Computed values

compound  space group  case  functional  remark  electron effective mass [electron masses]
Y2TaNbO8 (yttrium tantalum niobium oxide)  P2, no. 3  1 + 1 superlattice  SCAN  doubtful  2.71
MoWSSe3  P3m1, no. 156  2 + 2 superlattice  GFN1-xTB (tight binding)  -  0.95
InGaPAs  P-4m2  2 + 2 superlattice  r2SCAN meta-GGA  -  0.06
MgZnSn2Se4 (magnesium zinc tin selenide)  Pm, no. 6  1 + 1 superlattice  DFT (PBEsol)  -  0.28
ZnHgS2  Pmn21  -  DFT (PBEsol)  -  0.08
HfGeZr2O8  P1, no. 1  1 + 1 superlattice  DFT (PBEsol)  -  2.95
HfCl4  P2/c  -  r²SCAN+D3(BJ)  -  2.54
SiGeTeS3  P1  1 + 1 superlattice  DFT (PBE)  -  0.85
La2AlGaO6  P4/mmm  1 + 1 superlattice  DFT (PBEsol)  -  0.54
Ag2TaNbO6 (silver tantalum niobium oxide)  R-3, no. 148  1 + 1 superlattice  DFT (PBEsol)  -  0.45
SiGeS4  Pbcm  2 + 2 superlattice  r²SCAN+rVV10  -  0.86
GaAlAs2  P3m1  -  DFT (PBE)  -  0.07